DFT results

[DFT (PBEsol)] HfIr₅Al₄ (space group P4/mmm, No. 123): lowest optical phonon frequency at Γ (imaginary shown as negative) = 55.09 1/cm
[PET-OMat-S (machine-learned potential)] ordered Cs₀.₅K₀.₅ZnSb (space group P-3m1, No. 164): elastic stiffness c44 = 9.99 GPa, Voigt-Reuss-Hill Poisson ratio ν_VRH = 0.200, longitudinal sound velocity v_l (polycrystalline) = 3.246 km/s, polycrystalline shear wave velocity = 1.989 km/s, Debye temperature from elastic wave velocities = 199.8 K
[RPA@r²SCAN] HfSi (space group Fm-3m, No. 225): total-energy difference E − E_Pnma = 282.2 meV/atom
[HISS] CrAlF₆ (space group Fm-3m, No. 225): theoretical band-gap energy = 6.85 eV
[optPBE-vdW] Pu₂O₂S (space group P-3m1, No. 164), +2.4% uniaxial strain along [0001]: lowest optical phonon frequency at Γ (imaginary shown as negative) = 75.43 1/cm
[DFT (PBEsol)] NbV3 (space group P4/nmm): lowest optical phonon frequency at Γ (imaginary shown as negative) = 29.93 1/cm
[GAM] Nb₈Re (space group I4/mmm, No. 139), at 16 GPa: N(E) within ~0.2 eV of E_F = 1.061 states/eV per atom
[hybrid DFT (HSE06)] Ga2TeSe4 (space group I4/m): theoretical band-gap energy = 2.29 eV